Computed values

* zincblende GeSi: r2SCAN, at 300 K with vibrations volume at 300 K with vibrations by r2SCAN 21.45 Å³ per atom
* half-Heusler BiLaPd, temperature: 300, bands: hse06, carriers: holes, doping: 19: phonons at Γ and the response to a field (r2SCAN) static permittivity, as AMSET was given it 21.8, polar phonon's effective energy 17 meV
* FeO₁₆Pd₁₅ in Fmmm, No. 69: r2SCAN+U formation energy -0.70 eV/atom
* delafossite AlAuO₂ in R3̄m, No. 166, temperature: 300: DFT (r2SCAN) lattice thermal conductivity in its best direction at 300 K by the Boltzmann equation in r2SCAN 39.98 W/(m K), mean lattice thermal conductivity with one isotope of each element at 300 K by the Boltzmann equation in r2SCAN 38.29 W/(m K), share of the heat-carrying phonons' scattering that is by four-phonon collisions at 300 K by the Boltzmann equation in r2SCAN 12.2 %, free path beyond which half of the heat is carried at 300 K by the Boltzmann equation in r2SCAN 47.4 nm, lattice thermal conductivity along a at 300 K by the Boltzmann equation in r2SCAN 39.98 W/(m K), lattice thermal conductivity along b at 300 K by the Boltzmann equation in r2SCAN 39.98 W/(m K)
* AuLa₂Si₃ in P6̄m2, No. 187: DFT (r2SCAN) formation energy -0.83 eV/atom
* beta-CdP2 in P43212: a photodiode's simulation (drift-diffusion, with HSE06's gap and AMSET on r2SCAN's bands) bandwidth-efficiency product 0.00 GHz, quantum efficiency at 670 nm 0.00 %
* PdSe₃Si in C2/m, No. 12: G0W0 from r2SCAN, with spin-orbit coupling where it matters, at 300 K density-of-states mass of the electrons by G0W0 0.86 mₑ
* BaGaLaO₄(102) slab in P2₁2₁2₁, No. 19: DFT (r2SCAN) surface energy 1.01 J/m2
* Li₅O₅Sb in C2/m, No. 12, start: HSE06: G0W0 from HSE06 with spin-orbit coupling computed band gap 6.53 eV
* Ga₄O₁₂Zr₃(310) slab in P4/nbm, No. 125: DFT (r2SCAN) surface energy 1.26 J/m2
* AsAuC₄Si₃ in P3m1, No. 156, temperature: 300: Boltzmann equation in the hybrid HSE06 mean lattice thermal conductivity at 300 K by the Boltzmann equation in HSE06 125.28 W/(m K), lattice thermal conductivity in its worst direction at 300 K by the Boltzmann equation in HSE06 44.17 W/(m K), ratio of the best direction's lattice thermal conductivity to the worst's at 300 K by the Boltzmann equation in HSE06 3.75, mean width of the phonons, as a share of their frequency, at 300 K by the Boltzmann equation in HSE06 0.24 %, share of the lattice thermal conductivity that is tunnelling between modes at 300 K by the Boltzmann equation in HSE06 0.06 %
* PdSiS3 in C2/m, (20-3) surface: r2SCAN+rVV10 surface energy 0.18 J/m2
* HfN₅NbZn₃ in P2₁, No. 4: DFT (r2SCAN) bulk modulus 154 GPa
* Sr2LaO3 in P-3m1: r2SCAN+rVV10 contrast of the reflectance between polarisations at 633 nm 8 points, mean ε2 of the transitions between bands from 800 to 2500 nm 4.2, mean absorption of a small sphere in water from 700 to 1350 nm 29.5 μm² per μm³, mean absorption of a small sphere in water from 400 to 700 nm 19.6 μm² per μm³
* TiMo3N in P4/nmm: DFT (r2SCAN) volume 13.3 Å³/atom
* CuInHfS3 in Cmcm: DFT (r2SCAN) net magnetic moment 0.00 μB/atom
* KMgAlP2 in P2/m, temperature: 300: Boltzmann equation in r2SCAN mean lattice thermal conductivity at 300 K by the Boltzmann equation in r2SCAN 5.87 W/(m K), lattice thermal conductivity in r2SCAN at 300 K in the worst direction 2.65 W/(m K), ratio of the lattice thermal conductivity in r2SCAN at 300 K in the best direction to that in the worst 3.2, mean width of the phonons, as a share of their frequency, in r2SCAN at 300 K 1.0 %, share of the lattice thermal conductivity that is tunnelling between modes at 300 K by the Boltzmann equation in r2SCAN 2.16 %
* NaSrMgGaSe4 in I-4: DFT (r2SCAN) computed least direct gap 2.77 eV
* GaN₄PSi in I2₁2₁2₁, No. 24: DFT (r2SCAN) computed band gap 4.03 eV
* Li₂Mn₅O₁₀ in P1̄, No. 2: r2SCAN+U formation energy -1.99 eV/atom
* IrSiTe in Pbca, No. 61: HSEsol computed least direct gap 1.10 eV, computed band gap with spin-orbit coupling 0.99 eV, density 10.43 g/cm³, energy above competing phases -70 meV/atom
* LuMgZn2 in Fm-3m: DFT (r2SCAN) formation energy -0.33 eV/atom
* CaInLiPbSe₄ in Imma, No. 74: hybrid DFT (HSE06) computed band gap 0.20 eV
* AsGa₂Sb(110) slab in Pmn2₁, No. 31: r2SCAN+rVV10 surface energy 0.86 J/m2